Simulation summary

gas-phase reaction In(thd)3 → In(thd)2 + thd, thd: 2,2,6,6-tetramethyl-3,5-heptanedionato by r²SCAN-D4//PBE0-D3(BJ) (remark: not checked against measurements) -> bond dissociation enthalpy at 298 K 378.4 kJ/mol